{"formula": "YSnP2", "sg": "R-3m", "xc": "anisotropic Eliashberg theory in r2SCAN", "anisotropic Eliashberg Tc (r2SCAN) [K]": 2.7}
{"formula": "ScCuP2", "sg": "P4/nmm", "xc": "r2SCAN+rVV10", "crystallographic density Dx [g/cc]": 4.76, "energy relative to competing phases [meV per atom]": 26, "cohesive energy per atom [eV/atom]": 4.77, "electronic density of states at the Fermi level N(EF) [per eV per atom]": 0.19}
{"formula": "magnesium indium telluride", "sg": "I-4", "xc": "r2SCAN+rVV10", "computed Kane energy EP of the lowest direct interband transition [eV]": 6.98, "computed blueshift of the optical absorption onset from the electronic band gap [eV]": 0.05}
{"formula": "NaBa4TlN2", "sg": "Amm2", "xc": "r2SCAN+rVV10", "computed energy band gap [eV]": 0.00}
{"formula": "Tl-1201 (TlSr2CuO5)", "sg": "P4/mmm", "xc": "r2SCAN+rVV10, for the best-conducting or the mean polarisation", "photon energy at which the interband ε2 reaches 1 for the best-conducting or the mean polarization [eV]": 0.35, "lowest plasmon energy for the electric field along the most conductive direction or averaged over directions [eV]": 11.87}
{"formula": "ordered Mg0.5Zn0.5O", "sg": "F-43m", "case": "gap: G0W0", "xc": "the Bethe-Salpeter equation (on r2SCAN's bands)", "BSE-calculated electron–hole binding energy of the lowest-lying spin-singlet exciton [eV]": 0.319, "E(first bright exciton) − E(S1) [meV]": 0.000, "offset above S1 of the lowest singlet exciton that is not optically dark [meV]": 0.000, "first bright exciton's total oscillator strength [per nm³]": 1.20, "lowest bright exciton oscillator strength for optimally polarised light [per nm³]": 1.2, "exciton singlet–triplet splitting [meV]": 30.5}
{"formula": "Ge23Si4", "sg": "Imma", "xc": "r2SCAN+rVV10", "crystallographic density Dx [g/cc]": 4.94, "energy relative to competing phases [meV per atom]": 4, "cohesive energy per atom [eV/atom]": 4.17, "electronic density of states at the Fermi level N(EF) [per eV per atom]": 0.00}
{"formula": "KMn2AuAs2", "sg": "I4mm", "xc": "r2SCAN+rVV10", "electron band mass [mₑ]": 0.42}